crystal & space group & system & theory & remark & result \\
\hline
diamond-cubic Ge & Fd-3m & S on Ge's site next to interstitial O, at the measured lattice, charge 0, C1 symmetry, local vibrational mode: the 3rd highest of 4, mainly a stretch of Ge-S & r2SCAN & - & fraction of the mode's kinetic energy localized on the defect's S atom 0.80; squared amplitude of the normalized mass-weighted eigenvector on a Ge atom 2.32 Å from the defect S 0.12; squared amplitude of the normalized mass-weighted eigenvector on a Ge atom 1.75 Å from the defect O 0.04; angle between ⟨110⟩ and the displacement of the defect S atom 11 degrees \\
hydroxylated MgO(111) (13.1 bridging OH/nm²) after OH → Cl exchange at 13.1 sites per nm² & - & 0.92 nm² surface cell & r2SCAN+rVV10 & a rebuilt layer, which a real surface needn't reach; from a provisional projection & arithmetic mean of the Cl-Mg ICOHP over added Cl atoms bonded to 3 Mg -1.18 eV; average Cl–Mg ICOBI of added Cl atoms coordinated to 3 Mg 0.15 \\
N dangling bond (backed by two Si) with added H near the interface of SiO2 on Si3N4 & - & 2.9 angstroms inside the Si₃N₄ (amorphous) from interface 2 & HISS & one site in one model; a lower structure may be missing; not checked against measurements & binding energy of H relative to a free H atom (positive if bound), charge state 0 before and after binding 4.91 eV; E_b(H) at E_F = E_V of a-Si₃N₄ (vs. free H atom, E_b > 0 means bound) 4.91 eV; dissociation energy for release of a free H atom, E_F at midgap of a-Si₃N₄ 4.19 eV; hydrogen binding energy (positive when bound, relative to the free atom) for E_F at the bottom of the conduction band of amorphous Si₃N₄ 1.55 eV \\
a-SiO₂ (4.1 OH/nm²) & - & reaction O-H* + MoO2Cl2 → O-MoO2Cl* + HCl at a full inhibitor layer of dichlorodimethylsilane (bound by SiMe2Cl2 + H* → SiC2H6Cl* + HCl; 2.8 per nm²), less one molecule per cell,, 1.45 nm² supercell & optB88-vdW//r2SCAN+rVV10 & not checked against measurements; one patch of a glass that a learned potential made; the slab has a lower form & apparent barrier (transition state vs. separated reactants) 0.14 eV; activation energy E_a referenced to the adsorbed state 0.90 eV; E(adsorbed products) − E(separated reactants) -0.34 eV; overall energy change of reaction from isolated reactants to isolated products -0.10 eV \\
gaseous GaH2(NHMe) & - & name: dihydrido(methylamido)gallium & binary-encounter-Bethe (BEB) theory on Hartree-Fock orbitals with an ωB97M-V threshold & not checked against measurements & electron-impact ionisation rate coefficient for Maxwellian electrons at kT = 2 eV 2.9e-16 m³/s; electron-impact ionisation rate coefficient for Maxwellian electrons at kT = 3 eV 2.1e-15 m³/s; electron-impact ionisation rate coefficient for Maxwellian electrons at kT = 5 eV 1.3e-14 m³/s; electron-impact ionisation rate coefficient for Maxwellian electrons at kT = 10 eV 6.4e-14 m³/s \\
O vacancy in a-InGaZnO₄ & - & structure 6, 168 atoms per cell, E_F = E_C, μ = ½E(O₂) & HSE06 (relaxed in HSE06) & a learned potential made the glass; not checked against measurements & E_f at the most stable site (q = +2) 2.26 eV; E_f at the most stable site (q = 0) 2.71 eV \\
amorphous In-Ga-Zn oxide (In:Ga:Zn = 1:1:2) & - & Ga atom (bonded to 4 O; 3.72 Å from the defect) at an O vacancy (charge 0; the missing O was bonded to 1 In, 1 Ga and 2 Zn; nearest metals Zn at 1.6 Å, Zn at 1.7 Å, In at 2.1 Å, Ga at 2.9 Å and Ga at 3.7 Å) & r2SCAN & such values missed their lab check; a learned potential made the glass; includes a lasting rearrangement of the glass & gallium-71 quadrupolar coupling C_Q -21.2 MHz; EFG asymmetry parameter η 0.48 \\
0.5 ML O(3-fold hollow)/Mo(110)-(2×1) & - & C atom (bonded to H, O and 2 C) of intact adsorbed AlMe2(OiPr), at a coverage of 0.89/nm² & RPBE ΔSCF on r2SCAN+rVV10 geometries & its lab check passed, but had no case like this; at best metastable, as a reacted form is lower & BE(C 1s) relative to the Fermi edge with single-line experimental calibration 286.07 eV \\
wurtzite aluminium nitride & - & nitrogen-hydrogen pair (Nᵢ–Hᵢ), charge -1, spin 1/2, about Cs symmetry, nucleus: N with 1 H at 1.01 Å and 3 Al at 1.78 to 1.95 Å, part of the defect, 2.0 Å from the atom with the most spin & r2SCAN on HSE06 geometries & this charge is never the stable one & e²Qq/h (¹⁴N) 3.76 MHz; N↑ − N↓ in the atom's Voronoi cell 0.174 electrons \\
Si₄₀C₄₄H₆₀ model of a-SiC:H at 42 at% H & - & reaction Si-CH3 + HF → Si-F + CH4 of one molecule with one Si-CH3 bond, at one 1.88 Å bond picked for a low transition state, with the attacked Si bonded to 2 C and 2 Si, and the leaving C to 3 H and 1 Si at angles of 108°, 109° and 114° to the bond, in the product & r2SCAN+rVV10 & the glass is a bond-switching model & net Bader charge of the silicon atom under attack 1.28 e; partial charge (Bader) on the molecule's F -0.88 e \\
a Ga vacancy with added H near the interface of amorphous HfO2 on amorphous InGa3Zn2O8 & - & 3.0 Å into the amorphous InGa3Zn2O8 from interface 1 & TASK & one site in one model; a metastable level in HSE06; includes a wider rearrangement of the stack; the same calculation in HSE06 missed its lab check & (0/-1) charge transition level above the VBM of amorphous InGa₃Zn₂O₈ 1.22 eV \\
gas-phase dissociative electron attachment e⁻ + ZnCl2(NMe3) → ZnCl(NMe3)⁻ (as loosely held pieces) + Cl & - & - & ωB97M-V//ωB97X-D3(BJ) & not checked against measurements & 0 K thermochemical threshold energy 3.10 eV \\
HfCp2Me2 adsorbed on bare W(110) & - & associative (non-dissociative) adsorption at 0.88 nm⁻² & r2SCAN+rVV10 & partly dissociated, with a bond stretched by over 18%; at best metastable, as a reacted form is lower in r2SCAN+rVV10 & shortest Hf_ads–W_surf bond distance 2.72 Å; shortest C_ads–W_surf bond distance 2.23 Å; shortest H_ads–W_surf bond distance 1.99 Å; maximum change in Hf–C bond length upon adsorption 1.777 Å; largest C-C bond length change, adsorbed minus free molecule 0.112 Å; maximum change in C–H bond length upon adsorption 0.065 Å \\
a 5-atom Mo cluster on monolayer 1T-HfS2 & - & lowest form found, unreacted with the surface & r2SCAN+rVV10 & this method missed its lab check; rests on an intact structure that is metastable against reacting with the surface & energy per atom to break the cluster up completely into isolated adatoms on the surface 0.40 eV; detachment energy of one atom to an isolated adatom 0.32 eV; energy per atom above the bulk-metal reference 2.51 eV; binding energy per atom relative to free atoms (positive = bound) 3.48 eV; dissociation energy into adsorbed 3-atom and 2-atom clusters 2.35 eV \\
gaseous WCl3Br2⁻ & - & triplet, anion of: dibromotrichlorotungsten & ωB97X-D3(BJ) & - & zero-point vibrational energy (ZPVE) 0.146 eV; lowest vibrational frequency in the harmonic approximation 65 cm-1; highest harmonic vibrational frequency 395 cm-1 \\
amorphous oxide of Ga and Zn in the atomic ratio 1:2 & - & O vacancy (charge +1; the missing O was bonded to 2 Ga and 1 Zn; nearest metals Ga at 1.7 Å, Zn at 1.9 Å, Zn at 2.5 Å, Ga at 3.2 Å and Zn at 3.6 Å) & HSE06 & not checked against measurements; a learned potential made the glass & energy relative to the average of the two neighboring charge states (positive if this form is never stable) 1.18 eV \\